## O diffusion along the (10-11)[1-210] symmetric tilt grain boundary in hcp Ti
PBEsol results
remark: the same calculation in r2SCAN missed its lab check
migration barrier of the interstitial O (along [1-210]): 1.89 eV
migration barrier of the interstitial O (along [10-1-2]): 2.08 eV

## O diffusion along the coincidence interface of Cu(111) with Al-terminated wurtzite AlN(0001), 13:9 coincidence cell, rotation angle 13.9°, AlN strained by -2.2% and -2.2%
RPBE results
remark: the same calculation in r2SCAN missed its lab check; an idealized interface
migration barrier of the interstitial O (along [-101]): 0.65 eV
migration barrier of the interstitial O (along [1-21]): 0.65 eV

## O diffusion in Ru (bulk)
r2SCAN results
remark: this method missed its lab check
migration barrier of the interstitial O: 1.13 eV

## O diffusion in bulk Ir
RPBE+D4 results
remark: the same calculation in r2SCAN missed its lab check
migration barrier of the interstitial O: 2.35 eV